Simulation summary

crystal & space group & functional & result \\
\hline
AsP$_3$ & Cm & r2SCAN+rVV10 & elastic stiffness C11 32.5 GPa; elastic stiffness C12 13.7 GPa; elastic stiffness C13 33.5 GPa; elastic stiffness C22 165 GPa; elastic stiffness C23 17.7 GPa; elastic stiffness C33 98.2 GPa \\
V$_3$Cr$_8$Al & P3m1 & DFT-r2SCAN & elastic stiffness C11 365 GPa; elastic stiffness C12 167 GPa; elastic stiffness C13 169 GPa; elastic stiffness C33 344 GPa; elastic stiffness C44 69.1 GPa; elastic stiffness C14 -0.7 GPa \\
M'-type lutetium tantalate & - & DFT-r2SCAN & elastic stiffness C44 50.6 GPa; elastic stiffness C55 80.1 GPa; elastic stiffness C66 73.9 GPa; elastic stiffness C15 10.2 GPa; elastic stiffness C25 -24.0 GPa; elastic stiffness C35 12.8 GPa \\
Sc$_4$AsP$_2$S & P2/m & DFT-r2SCAN & elastic stiffness C11 191 GPa; elastic stiffness C12 49.9 GPa; elastic stiffness C13 60.7 GPa; elastic stiffness C22 190 GPa; elastic stiffness C23 61.7 GPa; elastic stiffness C33 178 GPa \\
Sc2Ru4Ga3 & C2/m & DFT-r2SCAN & elastic stiffness C44 46.4 GPa; elastic stiffness C55 66.5 GPa; elastic stiffness C66 91.1 GPa; elastic stiffness C15 25.1 GPa; elastic stiffness C25 -0.3 GPa; elastic stiffness C35 -18.2 GPa \\
Y$_3$MgAu$_2$ & P4/mmm & DFT-r2SCAN & elastic stiffness C11 107 GPa; elastic stiffness C12 54.7 GPa; elastic stiffness C13 52.1 GPa; elastic stiffness C33 64.2 GPa; elastic stiffness C44 34.6 GPa; elastic stiffness C66 35.3 GPa \\
Ca$_2$PdGa$_2$ & C2/m & DFT-r2SCAN & elastic stiffness C11 70.1 GPa; elastic stiffness C12 44.8 GPa; elastic stiffness C13 39.0 GPa; elastic stiffness C22 92.1 GPa; elastic stiffness C23 43.6 GPa; elastic stiffness C33 86.3 GPa \\
Sr3CaPd & C2/m & DFT-r2SCAN & elastic stiffness C46 -0.1 GPa \\